Computed values

crystal	space group	case	functional	remark	energy of formation [eV per atom]	experiment
SnZnSe2	R3m	sheet, 1 layer	PBE+D3(BJ)	-	-0.32	-
GaInSb2	P3m1	-	DFT (PBE)	-	-0.11	-
tetragonal Ba$_2$Pd$_4$BiAs$_3$	I4mm	-	rVV10	doubtful: it includes the strain energy of another functional's geometry	-0.62	-
trigonal Ag$_2$CeAs$_2$	P$\bar{3}$m1	-	PET-OMat-S (machine-learned potential)	-	-0.61	-
SiO2	P6222	-	r2SCAN+D3(BJ)	-	-3.06	SiO2 (α-quartz, P3121): formation enthalpy -217.5 kcal/mol, or -3.144 eV/atom (rotating-bomb calorimetry)
rhombohedral ordered Hf$_{0.5}$Zr$_{0.5}$RuSb	R3m	-	DFT (PBEsol)	-	-0.54	-
trigonal Ba$_2$SrNb$_3$O$_9$	P$\bar{3}$m1	-	DFT (PBEsol)	-	-2.96	-
monoclinic BiSbSeTe$_2$	P2$_1$/m	-	PBE+D3	doubtful: it includes the strain energy of another functional's geometry	-0.24	-
Ti3Co3GeSi2	P-62m	-	DFT (r2SCAN)	doubtful: it includes the strain energy of another functional's geometry	-0.67	-
monoclinic ordered Hf$_{0.75}$Zr$_{0.25}$S$_{1.25}$Se$_{0.75}$	Pm	-	DFT (LDA)	doubtful: it includes the strain energy of another functional's geometry	-1.55	-
GeBiSbTe4	R3m	sheet, 1 layer	r2SCAN+rVV10	doubtful: it includes the strain energy of another functional's geometry	-0.10	-
tetragonal ordered Zn$_{0.5}$Cd$_{0.25}$Hg$_{0.25}$S	P$\bar{4}$2m	-	DFT (PBE)	-	-0.61	-